First-principles data

compound & system & method & remark & result \\
\hline
non-crystalline In–Ga–Zn oxide with [In]:[Ga]:[Zn] = 2:1:1 & O atom (bonded to 1 Ga and 2 Zn at 1.76 to 1.93 Å), pristine, quenched model 7 & HSE06 on r2SCAN geometries & such values missed their lab check; a learned potential made the glass & C_Q(¹⁷O) 4.89 MHz \\
amorphous In-Ga-Zn oxide (In:Ga:Zn = 2:1:2) & O atom (of a hydroxyl; neighbours In at 2.12 Å (which has 6 O), In at 2.20 Å (5 O), Zn at 2.27 Å (5 O); H at 0.987 Å; 0.99 Å from the defect) at interstitial H (charge -1; as a hydroxyl; nearest metals Zn at 2.6 Å, In at 2.7 Å, In at 2.7 Å, In at 2.8 Å and Zn at 3.0 Å) & HSE06 on r2SCAN geometries & such values missed their lab check; a learned potential made the glass; metals trap two of the electrons, and in HSE06 such forms are almost never as stable as charge +1; includes a lasting rearrangement of the glass & C_Q(¹⁷O) -5.50 MHz; asymmetry η$_{Q}$ of the quadrupole coupling tensor 0.67 \\
non-crystalline In–Ga–Zn oxide with [In]:[Ga]:[Zn] = 1:3:2 & O atom (bonded to 1 In, 1 Ga and 2 Zn at 1.96 to 2.28 Å), pristine, quenched model 1 & HSE06 on r2SCAN geometries & such values missed their lab check; a learned potential made the glass; the sign means little, as η is near 1 & C_Q(¹⁷O) 2.28 MHz \\
melt-quenched amorphous InGaZnO$_{4}$ (quench rate 270 K/ps) & O atom (bonded to 1 Ga and 2 Zn; 3.42 Å from the defect) at an O vacancy holding two H (charge +2; as one H on metal and a hydroxyl; the missing O was bonded to 2 In and 2 Ga; nearest metals Ga at 1.8 Å, In at 2.0 Å, Ga at 2.4 Å, In at 2.6 Å and In at 3.7 Å) & LAK on r2SCAN geometries & such values missed their lab check; a learned potential made the glass & C_Q(¹⁷O) 5.00 MHz \\
amorphous In-Ga oxide (In:Ga = 2:1) & O atom (bonded to 2 In and 1 Ga; 2.75 Å from the defect) at an O vacancy holding one H (charge -1; as H on metal; the missing O was bonded to 2 In and 1 Ga; nearest metals In at 1.8 Å, In at 2.2 Å, Ga at 2.9 Å, Ga at 3.2 Å and Ga at 3.2 Å) & LAK on r2SCAN geometries & such values missed their lab check; a learned potential made the glass; it may ionize in a larger cell; metals trap two of the electrons, and in HSE06 such forms are almost never as stable as charge +1 & C_Q(¹⁷O) 3.82 MHz \\
amorphous Ga2O3 & O atom (bonded to 3 Ga at 1.86 to 1.97 Å), defect-free, quenched sample 2 & HSE06 on r2SCAN geometries & such values missed their lab check; a learned potential made the glass & C_Q(¹⁷O) 6.23 MHz \\
amorphous In-Ga-Zn oxide (In:Ga:Zn = 1:1:4) & O atom (bonded to 2 In, 1 Ga and 1 Zn; 2.82 Å from the defect) at interstitial H (charge +1; as a hydroxyl; nearest metals Ga at 2.4 Å, Zn at 2.6 Å, In at 2.6 Å, Ga at 3.1 Å and Ga at 3.5 Å) & HSE06 on r2SCAN geometries & such values missed their lab check; a learned potential made the glass & C_Q(¹⁷O) 3.52 MHz \\
amorphous In-Zn mixed oxide with a molar In-to-Zn ratio of 1:2 & O atom (bonded to 1 In and 3 Zn at 1.89 to 2.17 Å), pristine, quenched model 2 & HSE06 on r2SCAN geometries & such values missed their lab check; a learned potential made the glass & C_Q(¹⁷O) -3.87 MHz \\
non-crystalline In–Ga–Zn oxide with [In]:[Ga]:[Zn] = 1:2:1 & O atom (bonded to 1 In and 2 Ga; 3.95 Å from the defect) at an O vacancy holding two H (charge +2; as one H on metal and a hydroxyl; the missing O was bonded to 2 In, 1 Ga and 1 Zn; nearest metals Zn at 2.0 Å, Ga at 2.1 Å, In at 2.5 Å, In at 2.9 Å and Ga at 3.2 Å) & LAK on r2SCAN geometries & such values missed their lab check; a learned potential made the glass & C_Q(¹⁷O) 4.53 MHz \\
non-crystalline In–Ga–Zn oxide with [In]:[Ga]:[Zn] = 3:1:2 & O atom (bonded to 3 In and 1 Zn; 3.22 Å from the defect) at an O vacancy (charge 0; the missing O was bonded to 2 In and 1 Ga; nearest metals In at 1.5 Å, In at 1.6 Å, Ga at 2.9 Å, Ga at 3.1 Å and In at 3.4 Å) & r²SCAN & such values missed their lab check; a learned potential made the glass; it may ionize in a larger cell; includes a lasting rearrangement of the glass & C_Q(¹⁷O) -1.91 MHz; asymmetry η$_{Q}$ of the quadrupole coupling tensor 0.65 \\
amorphous In-Ga mixed oxide with a molar In-to-Ga ratio of 3:1 & O atom (bonded to 3 In; 3.63 Å from the defect) at an O vacancy holding one H (charge -1; as H on metal; the missing O was bonded to 3 In and 1 Ga; nearest metals In at 2.0 Å, Ga at 2.1 Å, In at 2.5 Å, In at 3.3 Å and In at 3.6 Å) & r²SCAN & such values missed their lab check; a learned potential made the glass; it may ionize in a larger cell; metals trap two of the electrons, and in HSE06 such forms are almost never as stable as charge +1; includes a lasting rearrangement of the glass & C_Q(¹⁷O) 5.08 MHz; asymmetry η$_{Q}$ of the quadrupole coupling tensor 0.62 \\
non-crystalline In–Ga–Zn oxide with [In]:[Ga]:[Zn] = 1:1:2 & O atom (bonded to 2 In, 1 Ga and 1 Zn; 3.39 Å from the defect) at an O vacancy holding one H (charge -1; as H on metal; the missing O was bonded to 2 In and 2 Zn; nearest metals Zn at 1.6 Å, In at 1.9 Å, Zn at 2.3 Å, In at 2.8 Å and Zn at 3.5 Å) & r²SCAN & such values missed their lab check; a learned potential made the glass; metals trap two of the electrons, and in HSE06 such forms are almost never as stable as charge +1 & C_Q(¹⁷O) 4.52 MHz; asymmetry η$_{Q}$ of the quadrupole coupling tensor 0.28 \\
non-crystalline In–Ga–Zn oxide with [In]:[Ga]:[Zn] = 10:1:1 & O atom (bonded to 4 In at 2.14 to 2.34 Å), pristine, quenched model 1 & r²SCAN & such values missed their lab check; a learned potential made the glass & C_Q(¹⁷O) 1.05 MHz; asymmetry η$_{Q}$ of the quadrupole coupling tensor 0.85 \\
amorphous In-Ga oxide (In:Ga = 1:1) & O atom (bonded to 2 In and 1 Ga; 2.89 Å from the defect) at an O vacancy (charge 0; the missing O was bonded to 2 In and 1 Ga; nearest metals In at 1.8 Å, In at 2.3 Å, Ga at 3.0 Å, Ga at 3.1 Å and Ga at 3.3 Å) & HSE06 on r2SCAN geometries & such values missed their lab check; a learned potential made the glass & C_Q(¹⁷O) 6.14 MHz \\
amorphous In-Ga mixed oxide with a molar In-to-Ga ratio of 1:5 & O atom (bonded to 4 Ga at 1.87 to 2.15 Å), pristine, quenched model 1 & LAK on r2SCAN geometries & such values missed their lab check; a learned potential made the glass & C_Q(¹⁷O) 3.48 MHz \\
amorphous In-Zn mixed oxide with a molar In-to-Zn ratio of 1:1 & O atom (bonded to 1 In and 2 Zn at 1.96 to 2.03 Å), pristine, quenched model 1 & r²SCAN & such values missed their lab check; a learned potential made the glass; the sign means little, as η is near 1 & C_Q(¹⁷O) 2.92 MHz; asymmetry η$_{Q}$ of the quadrupole coupling tensor 0.93 \\
amorphous In-Zn mixed oxide with a molar In-to-Zn ratio of 1:3 & O atom (bonded to 4 Zn at 1.93 to 2.39 Å), pristine, quenched model 2 & r2SCAN with semicore states & such values missed their lab check; a learned potential made the glass & C_Q(¹⁷O) -1.28 MHz \\
amorphous In-Ga mixed oxide with a molar In-to-Ga ratio of 1:2 & O atom (bonded to 2 In and 1 Ga at 1.80 to 2.15 Å), pristine, quenched model 1 & r²SCAN & such values missed their lab check; a learned potential made the glass & C_Q(¹⁷O) 4.61 MHz; asymmetry η$_{Q}$ of the quadrupole coupling tensor 0.82 \\
non-crystalline In–Ga–Zn oxide with [In]:[Ga]:[Zn] = 3:2:1 & O atom (bonded to 2 In and 1 Zn at 2.06 to 2.09 Å), pristine, quenched model 1 & r²SCAN & such values missed their lab check; a learned potential made the glass & C_Q(¹⁷O) 3.18 MHz; asymmetry η$_{Q}$ of the quadrupole coupling tensor 0.51 \\
amorphous In-Zn mixed oxide with a molar In-to-Zn ratio of 1:5 & O atom (bonded to 1 In and 2 Zn; 2.85 Å from the defect) at an O vacancy holding two H (charge +2; as one H on metal and a hydroxyl; the missing O was bonded to 3 In; nearest metals In at 2.1 Å, In at 2.2 Å, In at 2.9 Å, Zn at 3.5 Å and In at 3.6 Å) & LAK on r2SCAN geometries & such values missed their lab check; a learned potential made the glass & C_Q(¹⁷O) 4.68 MHz \\
amorphous In-Ga-Zn oxide (In:Ga:Zn = 5:1:3) & O atom (bonded to 2 In and 2 Zn; 2.58 Å from the defect) at interstitial H (charge -1; as H on metal; nearest metals Zn at 1.6 Å, Zn at 1.7 Å, Zn at 2.9 Å, In at 2.9 Å and Ga at 3.0 Å) & HSE06 on r2SCAN geometries & such values missed their lab check; a learned potential made the glass; usually not the lowest form at this charge & C_Q(¹⁷O) -1.95 MHz \\
non-crystalline In–Ga–Zn oxide with [In]:[Ga]:[Zn] = 1:3:6 & O atom (bonded to 2 Ga and 1 Zn; 3.92 Å from the defect) at interstitial H (charge +1; as a hydroxyl; nearest metals Zn at 2.4 Å, Ga at 2.4 Å, Ga at 2.5 Å, Ga at 2.5 Å and Zn at 2.6 Å) & LAK on r2SCAN geometries & such values missed their lab check; a learned potential made the glass; includes a lasting rearrangement of the glass & C_Q(¹⁷O) 4.70 MHz \\
non-crystalline In–Ga–Zn oxide with [In]:[Ga]:[Zn] = 4:2:3 & O atom (bonded to 3 In and 1 Zn; 3.37 Å from the defect) at an O vacancy (charge 0; the missing O was bonded to 3 In and 1 Zn; nearest metals In at 1.7 Å, In at 2.1 Å, Zn at 2.4 Å, In at 2.7 Å and Zn at 3.1 Å) & LAK on r2SCAN geometries & such values missed their lab check; a learned potential made the glass; it may ionize in a larger cell & C_Q(¹⁷O) 2.49 MHz \\
amorphous In-Zn mixed oxide with a molar In-to-Zn ratio of 5:1 & O atom (bonded to 3 In; 3.26 Å from the defect) at interstitial H (charge -1; as H on metal; nearest metals In at 1.9 Å, In at 1.9 Å, In at 2.1 Å, In at 3.0 Å and In at 3.2 Å) & r²SCAN & such values missed their lab check; a learned potential made the glass; usually not the lowest form at this charge & C_Q(¹⁷O) 5.13 MHz; asymmetry η$_{Q}$ of the quadrupole coupling tensor 0.36 \\
non-crystalline In–Ga–Zn oxide with [In]:[Ga]:[Zn] = 3:1:1 & O atom (bonded to 2 In and 1 Ga; 3.03 Å from the defect) at an O vacancy (charge 0; the missing O was bonded to 2 In and 2 Zn; nearest metals In at 1.8 Å, Zn at 2.0 Å, Zn at 2.1 Å, In at 2.4 Å and Zn at 3.2 Å) & HSE06 on r2SCAN geometries & such values missed their lab check; a learned potential made the glass; the sign means little, as η is near 1 & C_Q(¹⁷O) 1.92 MHz \\
amorphous In-Ga-Zn oxide (In:Ga:Zn = 2:3:1) & O atom (bonded to 1 In and 2 Ga; 3.18 Å from the defect) at an O vacancy (charge +2; the missing O was bonded to 2 In, 1 Ga and 1 Zn; nearest metals Ga at 1.7 Å, Zn at 2.1 Å, In at 2.4 Å, In at 2.5 Å and In at 3.5 Å) & HSE06 on r2SCAN geometries & such values missed their lab check; a learned potential made the glass; includes a lasting rearrangement of the glass & C_Q(¹⁷O) 4.48 MHz \\
non-crystalline In–Ga–Zn oxide with [In]:[Ga]:[Zn] = 5:1:6 & O atom (bonded to 2 In and 1 Zn; 2.47 Å from the defect) at an O vacancy (charge +2; the missing O was bonded to 2 In and 2 Zn; nearest metals In at 2.2 Å, Zn at 2.2 Å, Zn at 2.2 Å, In at 2.3 Å and Zn at 3.6 Å) & HSE06 on r2SCAN geometries & such values missed their lab check; a learned potential made the glass; includes a lasting rearrangement of the glass & C_Q(¹⁷O) 6.58 MHz \\
amorphous Ga-Zn mixed oxide with a molar Ga-to-Zn ratio of 1:1 & O atom (bonded to 4 Zn; 3.02 Å from the defect) at interstitial H (charge +1; as a hydroxyl; nearest metals Zn at 2.4 Å, Zn at 2.4 Å, Zn at 2.5 Å, Ga at 2.6 Å and Ga at 2.7 Å) & LAK on r2SCAN geometries & such values missed their lab check; a learned potential made the glass; includes a lasting rearrangement of the glass & C_Q(¹⁷O) -0.92 MHz \\